Computed values

Q: What does HISS give for an O vacancy near the interface of amorphous Al2O3 on amorphous SiO2 (2.1 Å into the amorphous Al2O3 from interface 2, at a site bonded to 3 Al) (remark: one site in one model; the glass itself may hold the carrier; the same calculation in HSE06 missed its lab check)?
A: The Fermi level above the amorphous Al₂O₃ VBM at which charge states 0 and -2 have equal formation energy is 6.00 eV.